Computed values

titanium orthosilicate (TiSiO4) [I-4] by GGA-PBE (remark: without LO-TO splitting) => ω_max(Γ) 1054 1/cm
Sn2GeSiO8 [P2/m] by revPBE+D3(BJ) => direction-averaged hole mass mh (harmonic mean) 1.561 m₀, Hill shear modulus 67.78 GPa, polycrystalline Young's modulus (Hill) 179.6 GPa
GaMn3P [Pm-3m] by SevenNet-l3i5 (machine-learned potential) (remark: not the ground state) => enthalpy of formation 0.0 eV atom⁻¹
GeSc2Se2Te2 [I-4m2], +0.8% (001) biaxial strain by GGA-PBEsol => V/N 26 Å^3/atom
HfSSe, 2D form by LDA (remark: doubtful) => ionisation energy 5.8 eV
ordered MgBr1.5I0.5 [P3m1], uniaxial strain ∥ [11-20]: -1.5% by PBE+D3(BJ) => unit cell dimension a 3.900 Å, cell parameter along the c axis 12.82 Å, crystal density 4.123 g/cc, mean nearest-neighbour distance 2.708 Å, minimum first-shell distance around I 2.849 Å, longest center-to-vertex distance in the I coordination polyhedron 2.864 Å
CoPd3GeSi3 [Pm], -1% biaxial strain in the (001) plane by GGA-PBE => electronic DOS in a window of about ±0.2 eV centered on the Fermi energy 0.306 states/eV per atom, strain energy Es 2.027 meV/atom, mean biaxial stress (tension positive) -2.194 GPa
PtAg3 [Pm-3m] by GGA-PBE => electronic DOS in a window of about ±0.2 eV centered on the Fermi energy 0.287 states/eV per atom, Fermi velocity averaged over the Fermi surface 8.465 10⁵ m/s
Heusler Ni2MnSb [Fm-3m] by r²SCAN => electronic DOS in a window of about ±0.2 eV centered on the Fermi energy 0.498 states/eV per atom, Fermi velocity averaged over the Fermi surface 4.777 10⁵ m/s, spin polarisation of the electronic states near the Fermi level -14.36 %, maximum spin magnetic moment on a single atom 3.925 Bohr magnetons
indium monosulfide (InS), 2D form, εyy = +3.2%, other strain components zero, y in-plane and ⊥ shortest lattice vector by LDA => CBM effective mass 0.21 m₀
BaCuV2F11 [I4/m] by PBE+U => unit cell dimension a 8.088 Å, cell parameter along the c axis 11.22 Å
BeCd2SSe2 [I-4m2] by GGA-PBE (remark: doubtful) => mean high-frequency relative permittivity 6.674, mean long-wavelength refractive index 2.583
ZnSnO2 [P4/nmm] by SevenNet-0 (machine-learned potential) (remark: doubtful: it includes the strain energy of another functional's geometry) => enthalpy of formation -1.2 eV atom⁻¹
TiNbPb2O6 [R3m] by SevenNet-l3i5 (machine-learned potential) => Hill shear modulus 54.19 GPa, polycrystalline Young's modulus (Hill) 141.1 GPa, C11 208.5 GPa, C12 82.56 GPa, C13 78.18 GPa, C33 175.9 GPa
NiMn2S2Se [P3m1] by revPBE (remark: doubtful: it includes the strain energy of another functional's geometry) => enthalpy of formation -0.4 eV atom⁻¹
Nb2HfN3 [P2/m] by AM05 (remark: doubtful: it includes the strain energy of another functional's geometry) => enthalpy of formation -1.3 eV atom⁻¹